Computed values

According to PBEsol, ScGaO3 (#12) has a bulk modulus of 153 GPa.
According to r2SCAN, Pt13Ag3 (#187) has a magnetic moment of 0.00 μB/atom.
At the r2SCAN level, Tb2CoOs3 (R-3m) shows a shear modulus of 43 GPa and a Young's modulus of 120 GPa.
According to r2SCAN, antiperovskite La3SnN has a volume of 26.7 Å³/atom.